Computed values

Formula  Symmetry  Theory  Distance to the next valence band [eV]
NaSrBi  P-62m  r²SCAN+rVV10  0.08